| Formula | Case | Method | Remark | Result |
|---|---|---|---|---|
| amorphous HfO$_2$ on an amorphous In$_3$GaZn$_2$O$_8$ substrate | O atom (bonded to 1 Ga at 1.97 Å and 2 Hf at 2.09 to 2.16 Å; 2.5 Å from the defect's centre; 0.6 Å into the amorphous HfO2 from the interface) at an O vacancy (charge 0; 0.5 Å into the amorphous In3GaZn2O8 from the interface) in a stack | HSE06 ΔSCF | atoms' shifts narrowly missed their lab check; one small model of the interface | ΔE$_B$(O 1s) referenced to the average line position inside the a-HfO$_2$ layer without the defect 0.00 eV |
| otherwise bare Si(001)-2×1 | band of the Si-H stretch of SiH bonded to three Si (one mode per cell) at the reacting site before the step Br* + H* → HBr(g) (at the two atoms of one dimer (Si-Br and Si-H)), supercell cross-section 2.4 nm² | PBEsol | - | average length of the bonds undergoing the stretching vibration 1.504 Å |